Simulation summary

[r2SCAN] WNi5PtCu5 (Cm): mass density = 11.67 g/cm3, mean distance to the closest neighbouring atom = 2.482 Å, lattice constant a = 11.04 Å, lattice constant b = 3.669 Å, c = 6.955 Å, interaxial angle β in the conventional cell = 90.33 °
[PBEsol] monoclinic Mo1 Nb10 (0 0 1) surface (C2/m, monoclinic), d_slab = 18.5 Å: DOS within ~0.2 eV of EF = 1.255 states/eV per atom
[r2SCAN] tetragonal Nb1 Sb1 Si1 (1 0 1) surface (P4/nmm, tetragonal), d_slab = 9.9 Å: surface energy γ = 1.7 J/m^2
[optB88-vdW] hexagonal Ge3 Y5 (P6_3/mcm, hexagonal), calcium substitutional on yttrium (8-fold site), 1 out of 20 (remark: doubtful: it includes the strain energy of another functional's geometry): substitution energy E_sub = 0.3 eV